Calculated properties

[r2SCAN] Al at the (10-11)[1-210] symmetric tilt grain boundary in hcp Ru, most stable site, one solute atom per 0.66 nm²: shortest Al-Ru distance from the solute = 2.55 Å, Bader charge of the Al solute = 2.08 e, Voronoi volume of the Al solute = 13.2 Å³